* amorphous InGaZnO4, Zn atom (with a share of the trapped electrons; neighbours O at 1.85, 1.88 and 1.95 Å; nearest metal In at 2.89 Å; 3.29 Å from the defect) at an O vacancy (charge 0; the missing O was bonded to 2 Ga and 1 Zn; nearest metals In at 2.1 Å, Zn at 2.1 Å, Ga at 2.2 Å, Ga at 2.9 Å and In at 3.2 Å): HSE06 on r2SCAN geometries (remark: such values missed their lab check; a learned potential made the glass) ⁶⁷Zn NQCC (C_Q) 51.1 MHz, quadrupolar asymmetry parameter η$_Q$ 0.55